Compound & System & Method & Remark & Thermodynamic transition level ε(+2/+1) relative to the valence band maximum of amorphous ZrO$_2$ [eV] \\
\hline
oxygen vacancy (V_O) close to the interface between amorphous ZrO$_2$ and amorphous Al$_2$O$_3$ & 5.2 Å into the a-Al$_2$O$_3$ from interface 1 & r2SCAN & one site in one model; a metastable level in HSE06; a nearby site is lower; a lower state of another sort isn't counted; a lower structure may be missing; the same calculation in HSE06 missed its lab check & 1.92 \\